{"compound": "Ag3 Mg3 Sc4", "space_group": "P4/mmm", "method": "r2SCAN meta-GGA", "atomic volume [Å³/atom]": 21.2}
{"compound": "Ge1 O3 Sr2", "space_group": "Pbcn", "method": "r2SCAN meta-GGA", "atomic volume [Å³/atom]": 16.7}